Relaxed structures from a DFT study of a C dangling bond (backed by three C, a C on a Si site of the top layer) near the interface of SiO2 on the polar faces of 4H-SiC (model 4)

They can include metastable forms and reference structures, such as a clean host or a free molecule. Learned potentials proposed many of the starting structures, and made any amorphous part.

A reaction's end (C92H11NO62Si118), relaxed in r2SCAN:
284
Lattice="11.0972 0 0 -0.4268 11.089 0 -0.2095 -0.4619 25.8273" pbc="T T T"
C 8.882 4.103 0.64
C 10.207 9.201 0.551
C 1.643 0.378 0.702
C 9.734 1.107 0.713
C 6.709 1.9 0.681
C 0.76 3.315 0.7
C 7.174 9.946 0.695
C 4.177 10.649 0.735
C 3.766 2.559 0.821
C 5.918 4.699 0.803
C 2.943 5.518 0.77
C -0.048 6.263 0.755
C 8.041 7.017 0.786
C 5.069 7.721 0.821
C 2.179 8.544 0.757
Si 6.312 0.136 1.255
Si 0.348 1.593 1.337
Si 8.447 2.355 1.294
Si 2.476 3.801 1.349
Si 10.591 4.553 1.335
Si 1.676 6.772 1.298
Si 9.765 7.505 1.304
Si 0.801 9.732 1.304
Si 8.917 10.444 1.261
Si 3.345 0.826 1.37
Si 7.624 5.288 1.366
Si 4.641 5.991 1.357
Si 6.767 8.221 1.386
Si 5.442 3.041 1.51
Si 3.838 8.955 1.508
C 6.346 0.114 3.192
C 0.36 1.585 3.226
C 8.467 2.334 3.207
C 2.487 3.799 3.248
C 10.599 4.543 3.229
C 1.659 6.776 3.212
C 9.761 7.511 3.212
C 0.792 9.712 3.207
C 8.91 10.448 3.181
C 3.351 0.832 3.259
C 5.473 3.046 3.342
C 7.621 5.279 3.256
C 4.652 6.003 3.258
C 6.772 8.241 3.265
C 3.806 8.972 3.341
Si 9.747 1.091 3.837
Si -0.057 6.277 3.841
Si 10.182 9.225 3.844
Si 7.199 9.972 3.845
Si 1.638 0.349 3.86
Si 6.776 1.819 3.881
Si 3.756 2.56 3.905
Si 0.779 3.311 3.863
Si 8.9 4.047 3.868
Si 5.922 4.784 3.905
Si 2.928 5.528 3.858
Si 8.059 7.009 3.869
Si 5.082 7.728 3.91
Si 2.072 8.485 3.876
Si 4.225 10.713 3.89
C 1.641 0.353 5.748
C 9.747 1.091 5.736
C 0.781 3.308 5.748
C 2.925 5.53 5.745
C -0.062 6.27 5.734
C 10.18 9.23 5.736
C 7.197 9.972 5.742
C 6.775 1.825 5.768
C 3.77 2.565 5.777
C 8.9 4.042 5.755
C 5.921 4.786 5.779
C 8.052 7.005 5.755
C 5.07 7.741 5.781
C 2.067 8.49 5.757
C 4.218 10.712 5.769
Si 8.05 0.598 6.399
Si 5.066 1.34 6.409
Si 2.061 2.082 6.389
Si 10.176 2.811 6.392
Si 7.2 3.55 6.406
Si 4.206 4.295 6.386
Si 1.215 5.035 6.369
Si 9.329 5.769 6.38
Si 6.344 6.51 6.404
Si 3.353 7.254 6.386
Si 0.359 7.996 6.378
Si 8.474 8.736 6.375
Si 5.495 9.476 6.4
Si 2.503 10.217 6.386
Si 10.602 10.955 6.378
C -0.066 -0.125 8.274
C 8.046 0.6 8.296
C 5.066 1.338 8.302
C 2.065 2.093 8.276
C 10.175 2.811 8.297
C 7.2 3.552 8.303
C 4.209 4.292 8.267
C 1.215 5.034 8.254
C 9.323 5.766 8.271
C 6.331 6.511 8.287
C 3.351 7.254 8.271
C 0.358 7.997 8.271
C 8.47 8.734 8.267
C 5.492 9.478 8.298
C 2.503 10.221 8.277
Si 1.649 0.371 8.892
Si 9.743 1.086 8.938
Si 6.77 1.831 8.945
Si 3.779 2.572 8.894
Si 0.783 3.323 8.91
Si 8.907 4.047 8.935
Si 5.91 4.781 8.909
Si 2.926 5.519 8.873
Si -0.065 6.26 8.879
Si 8.038 7.003 8.886
Si 5.054 7.753 8.913
Si 2.074 8.491 8.888
Si 10.174 9.241 8.888
Si 7.205 9.965 8.924
Si 4.207 10.703 8.937
C 2.928 5.509 10.742
C 1.656 0.387 10.766
C 9.732 1.085 10.844
C 6.764 1.832 10.841
C 3.78 2.571 10.769
C 0.779 3.332 10.809
C 8.907 4.05 10.84
C 5.9 4.776 10.794
C -0.061 6.26 10.752
C 8.031 7.001 10.755
C 5.049 7.758 10.803
C 2.074 8.489 10.763
C 10.181 9.246 10.766
C 7.21 9.963 10.814
C 4.205 10.701 10.843
Si 1.655 6.747 11.345
Si 9.754 7.504 11.322
Si 3.364 0.875 11.441
Si 0.35 1.596 11.408
Si 2.509 3.786 11.397
Si 7.603 5.277 11.414
Si 4.618 6.024 11.387
Si 6.771 8.243 11.418
Si 0.804 9.748 11.354
Si 6.359 0.096 11.476
Si 8.458 2.331 11.519
Si 5.46 3.048 11.454
Si 10.609 4.575 11.486
Si 3.753 8.974 11.48
Si 8.907 10.435 11.506
C 9.749 7.503 13.14
C 1.685 6.701 13.188
C 0.846 9.801 13.198
C 6.385 0.055 13.338
C 0.329 1.603 13.269
C 2.602 3.685 13.308
C 7.561 5.267 13.303
C 4.592 6.038 13.261
C 6.781 8.225 13.308
C 3.391 1.049 13.376
C 8.415 2.338 13.43
C 5.273 3.03 13.367
C 3.73 8.986 13.432
C 10.629 4.604 13.493
C 8.924 10.4 13.535
C 3.736 2.616 13.771
Si 8.097 7.009 13.815
Si 1.652 0.415 13.863
Si 0.811 3.283 13.932
Si 5.811 4.786 13.877
Si 2.92 5.491 13.859
Si -0.006 6.476 13.934
Si 5.079 7.725 13.912
Si 1.913 8.434 13.922
Si 10.347 9.101 13.934
Si 9.733 1.107 13.996
Si 8.838 4.079 14.026
Si 7.149 9.914 14.045
Si 4.241 10.782 14.035
Si 6.592 1.77 14.18
H 5.329 1.248 14.995
C 0.384 8.013 15.149
N 3.685 2.688 15.295
O 8.427 7.007 15.431
O 1.502 0.455 15.523
O 5.615 4.896 15.526
O 2.818 5.436 15.506
O 5.374 7.508 15.532
O 10.038 1.186 15.634
H 2.725 2.809 15.639
O 0.883 3.004 15.598
H 4.258 3.467 15.632
O 4.187 10.338 15.645
H 4.127 1.838 15.666
O 7.26 2.017 15.726
O 8.646 4.386 15.651
O 6.798 9.848 15.686
Si 0.433 1.515 16.172
H 0.381 8.081 16.23
Si 8.472 5.774 16.485
Si 5.614 6.227 16.501
Si 5.468 10.121 16.615
Si 2.912 5.535 17.119
Si 6.801 1.825 17.253
O 7.045 6.024 17.282
O 9.785 5.796 17.419
O 6.173 0.368 17.473
O 1.459 6.113 17.542
O 4.311 6.308 17.474
O 5.582 2.866 17.561
O 0.559 1.472 17.759
O 3.263 4.116 17.845
O 5.006 9.139 17.846
Si -0.012 6.25 18.242
O 8.007 1.915 18.34
Si 4.529 3.443 18.642
O -0.305 7.811 18.576
Si 0.258 0.906 19.24
O 10.507 10.416 19.17
Si 4.62 9.657 19.344
O 3.93 -0.255 19.377
O 3.787 2.302 19.464
O 0.07 5.285 19.558
Si -0.001 8.986 19.644
O 5.443 4.325 19.664
O 1.598 9.055 19.817
O 10.167 1.825 19.854
Si 8.542 1.963 19.874
O 1.622 0.974 20.104
O 5.936 10.181 20.07
Si 3.238 0.975 20.157
O 2.284 6.517 20.241
O 4.061 8.433 20.261
O 7.958 3.387 20.436
Si 2.556 8.065 20.667
Si 1.116 5.495 20.758
O 8.076 0.768 20.878
Si 6.463 3.89 20.867
O 8.199 9.223 20.931
O 10.561 8.505 21.095
Si 7.088 10.368 21.145
O 1.84 4.185 21.382
O 5.813 2.591 21.57
O 3.687 1.055 21.724
O 8.588 6.724 21.733
Si 9.141 8.245 21.798
O 6.536 5.135 21.889
O 0.42 6.201 22.036
O 2.164 8.226 22.246
Si 4.586 2.145 22.503
O 6.574 10.071 22.651
Si 7.497 6.092 22.759
O 3.788 3.488 22.934
Si 2.456 4.369 22.892
Si 1.407 7.029 23.057
O 2.628 5.946 23.314
O 6.642 7.364 23.38
O 9.18 8.558 23.402
Si 6.253 8.927 23.754
O 5.212 1.526 23.87
O 8.242 5.16 23.895
O 7.653 2.535 24.042
O 4.644 9.015 23.951
O 2.971 -0.358 24.135
O 1.002 1.421 24.1
O 10.121 3.235 24.085
O 1.468 3.916 24.061
O -0.021 10.049 24.068
O 0.324 7.457 24.185
Si 10.367 8.673 24.514
Si 8.654 3.713 24.578
Si 1.473 -0.008 24.674
Si 0.475 2.834 24.682
Si 6.271 2.261 24.856
Si 3.466 9.612 24.871
O 7.047 9.434 25.072
O 5.737 3.821 25.21
O 2.452 8.313 25.192
H 9.528 0.652 25.44
H 2.77 5.066 25.507
H -0.263 5.784 25.487
H 7.79 6.559 25.523
H 3.621 2.109 25.555
H 4.803 7.264 25.556

A reaction's end (C92H11NO62Si118), relaxed in r2SCAN:
284
Lattice="11.0972 0 0 -0.4268 11.089 0 -0.2095 -0.4619 25.8273" pbc="T T T"
C 8.883 4.138 0.625
C 10.224 9.224 0.556
C 1.646 0.407 0.702
C 9.738 1.137 0.702
C 6.707 1.935 0.656
C 0.759 3.342 0.7
C 7.177 9.982 0.653
C 4.182 10.681 0.735
C 3.766 2.589 0.815
C 5.918 4.731 0.792
C 2.944 5.548 0.767
C -0.044 6.292 0.753
C 8.047 7.046 0.775
C 5.069 7.749 0.814
C 2.185 8.576 0.76
Si 6.316 0.171 1.234
Si 8.921 10.472 1.237
Si 0.35 1.621 1.331
Si 8.445 2.387 1.27
Si 2.476 3.831 1.341
Si 10.591 4.581 1.327
Si 4.642 6.019 1.349
Si 1.679 6.802 1.294
Si 9.77 7.531 1.301
Si 0.809 9.763 1.308
Si 3.348 0.857 1.365
Si 7.625 5.318 1.354
Si 6.77 8.254 1.358
Si 5.445 3.07 1.494
Si 3.843 8.986 1.504
C 6.348 0.142 3.18
C 0.36 1.611 3.223
C 8.466 2.363 3.192
C 2.487 3.826 3.244
C 10.599 4.57 3.224
C 7.621 5.307 3.248
C 1.659 6.803 3.211
C 9.762 7.536 3.209
C 6.774 8.271 3.248
C 0.795 9.739 3.211
C 8.909 10.473 3.167
C 3.352 0.86 3.256
C 5.474 3.073 3.332
C 4.652 6.031 3.253
C 3.808 8.999 3.339
Si 9.745 1.117 3.823
Si -0.056 6.303 3.836
Si 10.18 9.252 3.837
Si 7.199 9.999 3.831
Si 1.639 0.376 3.856
Si 6.777 1.846 3.868
Si 3.757 2.587 3.896
Si 0.779 3.337 3.856
Si 8.899 4.074 3.857
Si 5.921 4.81 3.896
Si 2.928 5.554 3.853
Si 8.057 7.037 3.858
Si 5.083 7.755 3.901
Si 2.074 8.511 3.873
Si 4.227 10.74 3.881
C 1.639 0.377 5.747
C 9.745 1.114 5.728
C 0.78 3.332 5.744
C 8.899 4.067 5.749
C 2.924 5.553 5.743
C -0.064 6.294 5.732
C 8.049 7.031 5.75
C 10.177 9.254 5.733
C 7.194 9.996 5.735
C 6.773 1.848 5.761
C 3.769 2.589 5.773
C 5.919 4.81 5.773
C 5.069 7.765 5.777
C 2.066 8.513 5.757
C 4.217 10.735 5.766
Si 11.026 -0.111 6.37
Si 8.048 0.62 6.389
Si 5.064 1.363 6.401
Si 2.059 2.106 6.384
Si 10.174 2.835 6.382
Si 7.198 3.574 6.396
Si 4.204 4.318 6.381
Si 1.213 5.058 6.365
Si 9.327 5.794 6.372
Si 6.342 6.534 6.397
Si 3.351 7.276 6.382
Si 0.357 8.02 6.375
Si 8.469 8.761 6.371
Si 5.493 9.498 6.394
Si 2.501 10.24 6.382
C 11.027 -0.106 8.269
C 8.042 0.62 8.292
C 5.062 1.356 8.299
C 2.061 2.112 8.273
C 10.172 2.831 8.29
C 7.197 3.573 8.297
C 4.205 4.311 8.264
C 1.211 5.055 8.254
C 9.319 5.791 8.268
C 6.326 6.532 8.285
C 3.348 7.273 8.273
C 0.353 8.019 8.272
C 8.463 8.758 8.27
C 5.488 9.497 8.298
C 2.499 10.239 8.277
Si 1.643 0.39 8.887
Si 9.742 1.106 8.927
Si 6.767 1.851 8.931
Si 3.774 2.59 8.891
Si 0.78 3.343 8.907
Si 8.905 4.07 8.922
Si 5.905 4.801 8.902
Si 2.922 5.537 8.875
Si -0.068 6.28 8.877
Si 8.032 7.025 8.883
Si 5.049 7.771 8.912
Si 2.07 8.509 8.888
Si 10.169 9.261 8.886
Si 7.196 9.989 8.926
Si 4.202 10.72 8.931
C 2.923 5.52 10.745
C 1.646 0.401 10.761
C 9.732 1.101 10.837
C 6.763 1.851 10.831
C 3.775 2.581 10.767
C 0.776 3.348 10.807
C 8.907 4.074 10.83
C 5.895 4.793 10.789
C -0.065 6.278 10.754
C 8.023 7.022 10.755
C 5.042 7.771 10.81
C 2.067 8.503 10.77
C 10.172 9.265 10.768
C 7.193 9.988 10.833
C 4.197 10.713 10.844
Si 9.747 7.521 11.325
Si 3.348 0.886 11.437
Si 0.35 1.615 11.407
Si 5.454 3.066 11.438
Si 2.506 3.793 11.411
Si 7.597 5.296 11.41
Si 4.61 6.033 11.392
Si 1.653 6.756 11.353
Si 6.761 8.259 11.426
Si 0.796 9.764 11.359
Si 6.337 0.127 11.476
Si 8.466 2.356 11.476
Si 10.611 4.591 11.486
Si 3.747 8.983 11.478
Si 8.899 10.453 11.505
C 9.739 7.517 13.144
C 1.687 6.701 13.199
C 0.834 9.81 13.206
C 0.327 1.62 13.269
C 2.614 3.671 13.317
C 7.557 5.283 13.295
C 4.588 6.034 13.265
C 6.766 8.249 13.32
C 6.334 0.126 13.38
C 3.379 1.034 13.37
C 8.441 2.371 13.397
C 5.297 3.018 13.359
C 10.635 4.614 13.497
C 3.724 8.981 13.459
C 8.903 10.421 13.533
C 3.76 2.584 13.787
Si 8.088 7.021 13.821
Si 1.635 0.429 13.881
Si 5.803 4.78 13.893
Si 2.921 5.463 13.876
Si -0.011 6.484 13.935
Si 5.076 7.711 13.931
Si 1.89 8.431 13.932
Si 10.335 9.111 13.94
Si 9.744 1.118 13.978
Si 6.715 1.867 14
Si 0.838 3.292 13.963
Si 8.849 4.121 14.019
Si 4.178 10.757 13.977
Si 7.126 9.942 14.058
H 3.749 2.61 14.881
C 0.367 8.019 15.157
O 8.421 6.984 15.434
O 1.41 0.456 15.536
O 5.64 4.898 15.524
O 2.809 5.411 15.508
O 5.349 7.505 15.55
O 9.965 1.233 15.618
O 6.907 1.92 15.63
O 0.836 3.024 15.614
O 8.596 4.355 15.647
O 4.248 10.662 15.627
O 6.766 9.86 15.694
Si 0.361 1.557 16.178
H 0.359 8.064 16.239
Si 8.442 5.751 16.494
Si 5.591 6.204 16.507
Si 5.456 10.191 16.625
Si 2.886 5.465 17.12
Si 6.73 1.856 17.231
O 7.025 6.025 17.292
O 9.761 5.758 17.413
O 1.423 6.039 17.527
O 4.284 6.256 17.472
H 2.642 -0.055 17.571
O 6.232 0.362 17.577
H 4.044 0.755 17.618
H 2.641 1.573 17.574
O 5.515 2.856 17.584
O 0.429 1.493 17.77
O 4.839 9.195 17.766
O 3.213 4.08 17.905
N 3.094 0.76 17.972
O 8.031 2.046 18.184
Si -0.032 6.195 18.247
O -0.292 7.766 18.563
Si 4.525 3.492 18.697
O -0.543 10.363 19.113
Si 0.225 0.87 19.263
Si 4.727 9.492 19.384
O 5.487 4.41 19.637
O 0.008 5.237 19.571
Si 0.057 8.949 19.61
O 3.891 2.404 19.653
O 1.67 9.034 19.72
O 4.286 -0.327 19.838
Si 8.457 1.958 19.769
O 10.063 1.696 19.881
O 6.236 9.607 19.903
Si 3.262 0.955 20.037
O 1.596 0.964 20.108
O 2.201 6.469 20.21
O 4.09 8.223 20.175
O 7.937 3.377 20.385
O 7.761 0.754 20.616
Si 2.566 8.003 20.609
Si 1.055 5.454 20.773
Si 6.465 3.922 20.858
Si 7.114 10.302 21.043
O -0.421 8.45 21.078
O 8.501 9.505 21.059
O 1.794 4.159 21.403
O 5.803 2.655 21.59
O 3.572 1.135 21.706
O 8.554 6.85 21.673
Si 9.249 8.307 21.816
O 6.587 5.177 21.862
O 0.389 6.175 22.062
O 2.169 8.206 22.183
Si 4.534 2.163 22.456
O 6.507 10.032 22.525
Si 7.52 6.156 22.728
O 3.796 3.531 22.949
Si 2.451 4.372 22.892
Si 1.415 7.027 23.027
O 2.635 5.955 23.287
O 6.645 7.39 23.388
O 9.24 8.517 23.433
Si 6.239 8.956 23.711
O 5.195 1.558 23.839
O 8.284 5.218 23.858
O 4.637 9.038 23.948
O 7.644 2.591 24.021
O 2.977 -0.324 24.138
O 0.987 1.445 24.103
O 10.12 3.264 24.078
O 1.472 3.946 24.083
O -0.003 10.064 24.071
O 0.383 7.475 24.194
Si 10.418 8.678 24.535
Si 8.655 3.761 24.553
Si 1.48 0.023 24.669
Si 0.472 2.862 24.68
Si 6.251 2.3 24.816
Si 3.471 9.647 24.87
O 7.038 9.509 25.019
O 5.731 3.86 25.201
O 2.467 8.347 25.204
H 9.54 0.683 25.429
H 3.621 2.135 25.548
H 2.771 5.095 25.504
H -0.258 5.812 25.485
H 7.805 6.584 25.511
H 4.794 7.293 25.549

A reaction's end (C92H11NO62Si118), relaxed in r2SCAN:
284
Lattice="11.0972 0 0 -0.4268 11.089 0 -0.2095 -0.4619 25.8273" pbc="T T T"
C 8.883 4.138 0.625
C 10.224 9.224 0.556
C 1.646 0.407 0.702
C 9.738 1.136 0.702
C 6.708 1.935 0.655
C 0.759 3.342 0.7
C 7.177 9.982 0.653
C 4.182 10.681 0.735
C 3.766 2.589 0.815
C 5.918 4.731 0.792
C 2.944 5.548 0.767
C -0.044 6.292 0.752
C 8.047 7.046 0.775
C 5.069 7.749 0.814
C 2.185 8.576 0.76
Si 6.317 0.171 1.234
Si 8.921 10.472 1.237
Si 0.35 1.621 1.331
Si 8.445 2.387 1.27
Si 2.476 3.831 1.341
Si 10.591 4.581 1.327
Si 4.643 6.019 1.349
Si 1.679 6.802 1.294
Si 9.77 7.531 1.301
Si 0.809 9.763 1.308
Si 3.348 0.856 1.365
Si 7.625 5.318 1.354
Si 6.77 8.254 1.358
Si 5.445 3.07 1.494
Si 3.844 8.986 1.504
C 6.348 0.142 3.18
C 0.36 1.611 3.223
C 8.467 2.362 3.192
C 2.487 3.826 3.243
C 10.599 4.57 3.224
C 7.621 5.307 3.248
C 1.659 6.803 3.211
C 9.762 7.536 3.209
C 6.774 8.271 3.248
C 0.795 9.738 3.21
C 8.909 10.473 3.166
C 3.352 0.859 3.256
C 5.474 3.072 3.332
C 4.652 6.03 3.253
C 3.808 8.999 3.339
Si 9.745 1.117 3.823
Si -0.056 6.303 3.836
Si 10.181 9.252 3.837
Si 7.199 9.999 3.83
Si 1.639 0.376 3.856
Si 6.777 1.846 3.868
Si 3.757 2.587 3.896
Si 0.779 3.337 3.856
Si 8.899 4.074 3.857
Si 5.921 4.81 3.896
Si 2.929 5.554 3.853
Si 8.057 7.037 3.858
Si 5.084 7.755 3.901
Si 2.074 8.511 3.873
Si 4.227 10.74 3.881
C 1.64 0.377 5.747
C 9.745 1.114 5.728
C 0.78 3.332 5.744
C 8.899 4.067 5.749
C 2.924 5.553 5.743
C -0.064 6.294 5.732
C 8.049 7.031 5.75
C 10.177 9.254 5.733
C 7.194 9.996 5.735
C 6.774 1.848 5.761
C 3.769 2.589 5.773
C 5.919 4.81 5.773
C 5.069 7.765 5.776
C 2.066 8.513 5.757
C 4.218 10.735 5.766
Si 11.026 -0.111 6.37
Si 8.048 0.62 6.389
Si 5.064 1.363 6.401
Si 2.059 2.106 6.384
Si 10.174 2.835 6.382
Si 7.198 3.574 6.396
Si 4.204 4.318 6.38
Si 1.213 5.058 6.365
Si 9.327 5.794 6.372
Si 6.342 6.534 6.397
Si 3.352 7.276 6.382
Si 0.357 8.019 6.374
Si 8.47 8.761 6.371
Si 5.493 9.498 6.394
Si 2.501 10.24 6.382
C 11.027 -0.106 8.269
C 8.043 0.619 8.292
C 5.062 1.356 8.298
C 2.061 2.112 8.273
C 10.173 2.831 8.29
C 7.197 3.573 8.297
C 4.205 4.311 8.264
C 1.212 5.055 8.254
C 9.319 5.791 8.268
C 6.326 6.532 8.285
C 3.348 7.273 8.273
C 0.354 8.019 8.272
C 8.463 8.758 8.27
C 5.488 9.497 8.298
C 2.499 10.239 8.277
Si 1.643 0.39 8.886
Si 9.742 1.106 8.927
Si 6.767 1.851 8.93
Si 3.774 2.59 8.891
Si 0.78 3.343 8.906
Si 8.905 4.07 8.922
Si 5.905 4.801 8.902
Si 2.922 5.537 8.874
Si -0.068 6.28 8.877
Si 8.032 7.025 8.883
Si 5.049 7.771 8.912
Si 2.07 8.509 8.888
Si 10.169 9.261 8.886
Si 7.196 9.989 8.926
Si 4.202 10.72 8.931
C 2.923 5.52 10.745
C 1.646 0.401 10.761
C 9.732 1.101 10.837
C 6.763 1.851 10.831
C 3.775 2.581 10.767
C 0.776 3.348 10.807
C 8.907 4.074 10.829
C 5.895 4.793 10.789
C -0.065 6.278 10.754
C 8.023 7.022 10.755
C 5.042 7.771 10.81
C 2.067 8.503 10.77
C 10.172 9.265 10.768
C 7.194 9.988 10.833
C 4.197 10.713 10.844
Si 9.747 7.521 11.325
Si 3.349 0.886 11.437
Si 0.35 1.615 11.407
Si 5.454 3.067 11.438
Si 2.506 3.793 11.411
Si 7.597 5.296 11.41
Si 4.611 6.033 11.392
Si 1.653 6.756 11.353
Si 6.761 8.259 11.426
Si 0.796 9.764 11.359
Si 6.337 0.127 11.476
Si 8.466 2.356 11.476
Si 10.611 4.591 11.486
Si 3.747 8.983 11.478
Si 8.899 10.453 11.505
C 9.739 7.517 13.144
C 1.687 6.701 13.199
C 0.834 9.81 13.206
C 0.327 1.62 13.269
C 2.614 3.671 13.317
C 7.557 5.283 13.295
C 4.589 6.034 13.265
C 6.766 8.249 13.32
C 6.334 0.126 13.38
C 3.38 1.034 13.37
C 8.441 2.371 13.397
C 5.297 3.018 13.359
C 10.636 4.614 13.497
C 3.724 8.981 13.459
C 8.904 10.421 13.533
C 3.76 2.584 13.787
Si 8.088 7.021 13.821
Si 1.635 0.429 13.88
Si 5.803 4.78 13.893
Si 2.921 5.463 13.876
Si -0.01 6.484 13.935
Si 5.076 7.711 13.931
Si 1.89 8.431 13.932
Si 10.335 9.111 13.94
Si 9.744 1.118 13.978
Si 6.715 1.867 14
Si 0.838 3.292 13.963
Si 8.849 4.121 14.019
Si 4.178 10.757 13.977
Si 7.126 9.942 14.058
H 3.749 2.61 14.881
C 0.367 8.019 15.156
O 8.421 6.984 15.433
O 1.41 0.456 15.535
O 5.64 4.898 15.523
O 2.809 5.411 15.508
O 5.349 7.505 15.55
O 9.966 1.232 15.618
O 6.907 1.92 15.63
O 0.836 3.023 15.614
O 8.597 4.355 15.647
O 4.248 10.662 15.627
O 6.766 9.86 15.694
Si 0.361 1.557 16.177
H 0.359 8.064 16.239
Si 8.442 5.751 16.494
Si 5.591 6.204 16.507
Si 5.457 10.191 16.625
Si 2.887 5.465 17.12
Si 6.73 1.856 17.231
O 7.025 6.025 17.292
O 9.761 5.759 17.413
O 1.423 6.039 17.527
O 4.284 6.256 17.472
H 2.642 -0.057 17.572
O 6.232 0.362 17.577
H 4.044 0.754 17.617
H 2.64 1.572 17.574
O 5.516 2.855 17.584
O 0.43 1.493 17.77
O 4.839 9.195 17.766
O 3.214 4.08 17.905
N 3.094 0.759 17.972
O 8.032 2.046 18.184
Si -0.032 6.195 18.247
O -0.292 7.766 18.563
Si 4.525 3.491 18.696
O -0.543 10.363 19.113
Si 0.225 0.87 19.263
Si 4.727 9.492 19.384
O 5.488 4.41 19.637
O 0.008 5.237 19.571
Si 0.058 8.949 19.61
O 3.891 2.404 19.653
O 1.67 9.035 19.721
O 4.286 -0.327 19.838
Si 8.457 1.958 19.769
O 10.064 1.696 19.881
O 6.236 9.606 19.903
Si 3.262 0.955 20.037
O 1.597 0.964 20.108
O 2.201 6.47 20.21
O 4.089 8.224 20.175
O 7.937 3.377 20.385
O 7.762 0.753 20.616
Si 2.566 8.003 20.61
Si 1.055 5.454 20.773
Si 6.465 3.922 20.858
Si 7.114 10.302 21.043
O -0.421 8.45 21.078
O 8.501 9.505 21.06
O 1.794 4.159 21.402
O 5.804 2.654 21.59
O 3.572 1.135 21.706
O 8.554 6.849 21.673
Si 9.249 8.306 21.816
O 6.587 5.177 21.862
O 0.389 6.175 22.063
O 2.169 8.206 22.184
Si 4.535 2.163 22.456
O 6.507 10.032 22.525
Si 7.52 6.155 22.728
O 3.797 3.532 22.948
Si 2.452 4.372 22.892
Si 1.415 7.026 23.027
O 2.635 5.955 23.287
O 6.645 7.39 23.388
O 9.24 8.516 23.433
Si 6.239 8.956 23.711
O 5.195 1.559 23.839
O 8.284 5.218 23.858
O 4.637 9.038 23.948
O 7.644 2.591 24.021
O 2.977 -0.324 24.138
O 0.985 1.444 24.102
O 10.121 3.265 24.078
O 1.474 3.945 24.083
O -0.002 10.063 24.071
O 0.383 7.474 24.194
Si 10.419 8.677 24.535
Si 8.655 3.761 24.553
Si 1.48 0.022 24.669
Si 0.472 2.862 24.679
Si 6.252 2.3 24.816
Si 3.471 9.647 24.87
O 7.038 9.509 25.018
O 5.731 3.86 25.2
O 2.467 8.348 25.203
H 9.54 0.683 25.429
H 3.621 2.135 25.547
H 2.771 5.095 25.504
H -0.258 5.812 25.485
H 7.805 6.584 25.511
H 4.794 7.293 25.549
